Computed values

r²SCAN predicts that tetragonal Cr₂NiIr₉ (P4/mmm) has a Cr 3d partial density of states at the Fermi level per eV per Cr atom of 0.64, a Ni 3d partial density of states at the Fermi level per eV per Ni atom of 0.97 and an Ir 5d partial density of states at the Fermi level per eV per Ir atom of 0.75.
r²SCAN predicts that trigonal BiSnSbO₆ (P3̄1c) has an electric field gradient Vzz at Bi of -6.47 ×10²¹ V/m², an asymmetry parameter of the electric field gradient at Bi of 0.00, a Bi quadrupolar coupling magnitude of 66.0 MHz, a frequency of the uppermost Bi NQR line of 11.0 MHz, an electric field gradient Vzz at Sn of 6.70 ×10²¹ V/m² and an asymmetry parameter of the electric field gradient at Sn of 0.00.
r²SCAN predicts that monoclinic La₈Cu₂Al (C2/m) has a density of states at the Fermi level of 0.76 per eV per atom.
r²SCAN predicts that orthorhombic V₂MnIr₃ (Cmmm) has an abs. cross section per particle volume (small sphere in water, 400–700 nm) of 7.5 μm²/μm³ and an abs. cross section per particle volume (small sphere in water, 700–1350 nm) of 3.2 μm²/μm³.
r²SCAN predicts that monoclinic Rb₂S₂O₃·H₂O (C2/m) has a ∂Eg/∂p of 168 meV/GPa, a theoretical band-gap deformation potential dE_g/d ln V of -3.10 eV, a theoretical direct-gap volume deformation potential aV of -3.26 eV and a bulk modulus B of 18.4 GPa.
r²SCAN gives tetragonal Fe₃Pd₅ (P4/mmm) a shear modulus G of 65.3 GPa, a Young's modulus of 175 GPa, a Poisson's ratio ν of 0.34, a crystal density of 10.3 g/cm^3, a bulk modulus B of 178 GPa and a universal anisotropy index A^U of 0.83.
r²SCAN+rVV10 predicts that orthorhombic TlHgAsS₃ (Cmce) has a C11 of 40.1 GPa, a C12 of 27.0 GPa, a C13 of 18.2 GPa, a C22 of 42.1 GPa, a C23 of 23.0 GPa and a C33 of 39.8 GPa.
r²SCAN predicts that rhombohedral CuAu₁₂Zn₇ (R3̄) has an electric field gradient Vzz at Cu of 5.39 ×10²¹ V/m², an asymmetry parameter of the electric field gradient at Cu of 0.00, a Cu quadrupolar coupling magnitude of 28.7 MHz and a frequency of the uppermost Cu NQR line of 14.3 MHz.